compound, symmetry, system, theory, remark, result
chalcopyrite ZnSiP2, I-42d, "(110) surface, 7.6 Å film", r²SCAN, -, surface energy 1.0 J/m²
Hf3Zr2S9Se, Cm, "atomically thin sheet, thickness 1 layer", PET-OMat-S+D3(BJ) (machine-learned potential), -, formation energy -1.6 eV per atom
Ir2NiSi6, C2/m, "neutral Ni vacancy, 36-atom cell, from the pure elements", GGA-PBEsol, -, formation energy 2.7 eV
ordered InP0.5Sb0.5, R3m, "(11-20) face, 8.8 Å thick film", r²SCAN, doubtful: it includes the strain energy of another functional's geometry, surface energy 0.5 J/m²
NiPt intermetallic, R-3m, "Pd replacing Pt, 1/16 substitution", LDA, -, lattice constant a 2.664 Å; lattice constant c 12.42 Å; mean distance from the doped site to its 12 nearest neighbours 2.621 Å; change in volume per atom -0.172 %
hexagonal close-packed Tc, -, "(0001) face, 8.8 Å thick film", PW91, doubtful: it includes the strain energy of another functional's geometry, surface energy 2.2 J/m²
strontium magnesium nitride SrMg2N2, P-3m1, "(11-20) face, 3.6 Å thick film", LDA, doubtful: it includes the strain energy of another functional's geometry, surface energy 1.4 J/m²
ordered In0.75Ga0.25Sb, P-43m, -, GGA-PBE, -, volume 35 Å³ per atom
BiSbS3, C2/m, -, PBE+D3(BJ), doubtful: the gap is so narrow that the bands may be inverted, mean electron effective mass 0.18 electron masses
indium aluminum oxide InAlO3, R3, -, GGA-PBEsol, -, lattice constant a 5.254 Å; lattice constant c 13.63 Å; density 5.803 g/cm³; mean distance to the nearest neighbour 1.956 Å; mean distance from Al to its 6 nearest neighbours 1.945 Å
RuNi2AgAl4 intermetallic, R-3m, "neutral Ru-on-Ni antisite defect, 32-atom supercell, referenced to the pure elements", PET-OMat-S (machine-learned potential), -, formation energy -0.2 eV
ordered Sn0.5Ge0.5O2, I41md, "(110) face, 9.4 Å thick film", HSE, -, computed band gap 3.2 eV